Formula	Case	Theory	Remark	Vacuum level shift relative to the unmodified surface, referenced to the electrostatic potential deep in the slab [eV]
initially bare 4H-SiC(11-20) after adsorption of 0.9 HF per nm²	periodic surface cell, 1.07 nm² in area	HSE06//r2SCAN+rVV10	r2SCAN+rVV10 missed its lab check on level shifts	0.06
I/InP(110) with 8.2 I atoms nm⁻² adsorbed on the originally clean surface	periodic surface cell, 1.47 nm² in area	RPBE//r2SCAN+rVV10	a rebuilt layer, which a real surface needn't reach; r2SCAN+rVV10 missed its lab check on level shifts	1.50